Calculations on Mg4PdCu2 in R-3m with WC yield a near-Fermi-level density of states (DOS, window half-width ≈ 0.2 eV) of 0.368 states/eV per atom.
Calculations on PdPt3GeSi3 in R3m with GGA-PBEsol yield a near-Fermi-level density of states (DOS, window half-width ≈ 0.2 eV) of 0.203 states/eV per atom.